DFT (r2SCAN) predicts that UCu2Si2 (#139) has a colour CIELAB (L*) of 76, a colour CIELAB (a*) of 1, a colour CIELAB (b*) of 2 and a colour CIELAB (C*) of 3. DFT (r2SCAN) gives Hf3AlO (#63) a colour CIELAB (L*) of 75, a colour CIELAB (a*) of -1, a colour CIELAB (b*) of 2 and a colour CIELAB (C*) of 2. DFT (r2SCAN) gives Mg2Pd3Ag (Cmmm) a colour CIELAB (L*) of 81, a colour CIELAB (a*) of 2, a colour CIELAB (b*) of 3 and a colour CIELAB (C*) of 4. DFT (r2SCAN) gives LaZnAl (#46) a colour CIELAB (L*) of 81, a colour CIELAB (a*) of 0.00, a colour CIELAB (b*) of -3 and a colour CIELAB (C*) of 3. DFT (r2SCAN) gives Sc2TiTaN4 (#10) a colour CIELAB (L*) of 84, a colour CIELAB (a*) of -2, a colour CIELAB (b*) of 45 and a colour CIELAB (C*) of 45. DFT (r2SCAN) gives Y3Rh2Sn3 (#63) a colour CIELAB (L*) of 73, a colour CIELAB (a*) of -5, a colour CIELAB (b*) of 2 and a colour CIELAB (C*) of 5. DFT (r2SCAN) predicts that Ba4AgIn2 (#139) has a colour CIELAB (L*) of 73, a colour CIELAB (a*) of 6, a colour CIELAB (b*) of 5 and a colour CIELAB (C*) of 7. DFT (r2SCAN) predicts that Rh2Ga5 (C2/c) has a colour CIELAB (L*) of 79, a colour CIELAB (a*) of 2, a colour CIELAB (b*) of 2 and a colour CIELAB (C*) of 2. DFT (r2SCAN) predicts that YNi3ZnB (#191) has a colour CIELAB (L*) of 78, a colour CIELAB (a*) of 4, a colour CIELAB (b*) of 13 and a colour CIELAB (C*) of 14. DFT (r2SCAN) predicts that Ta2VGa2 (#127) has a colour CIELAB (L*) of 76, a colour CIELAB (a*) of 0.00, a colour CIELAB (b*) of 1 and a colour CIELAB (C*) of 1. DFT (r2SCAN) gives ScPtP (#187) a colour CIELAB (L*) of 71, a colour CIELAB (a*) of -3, a colour CIELAB (b*) of -2 and a colour CIELAB (C*) of 4. DFT (r2SCAN) gives TiPtCu (#63) a colour CIELAB (L*) of 77, a colour CIELAB (a*) of 1, a colour CIELAB (b*) of 0.00 and a colour CIELAB (C*) of 1.